Crystal	Case	Method	Remark	E_B(N 1s) − E_B(N 1s of N bonded to 2 C and one Hf in gaseous TEMAH) [eV]
hydroxylated monoclinic HfO2(-111) slab carrying 2.3 terminal OH groups, 2.3 bridging OH groups and 2.3 H2O molecules per square nanometer of surface	N atom (in C12H33HfN4; bonded to H, 2 C and Hf) of reacted Hf(NEtMe)4 (turned into C12H33HfN4 (with H from the slab, on Hf and O)), θ = 0.76 nm⁻²	PBEsol ΔSCF on r2SCAN+rVV10 geometries	not checked against measurements; other products may be lower	1.69